DFT results

SevenNet-l3i5 (machine-learned potential) gives a (010)-oriented surface of Mg8Au3Bi2 (space group Cmmm, No. 65) (7.3 Å film) a γ_surf of 0.3 J/m2.